Calculations on a (1 1 2)-oriented surface of BaYAlTiO6 (#8) with DFT-r2SCAN yield a surface energy of 1.28 J/m².